First-principles data

At the r2SCAN level, Np$_{2}$YLi$_{3}$Se$_{6}$ in C2/m shows an effective mass of electrons of 0.37 m_0.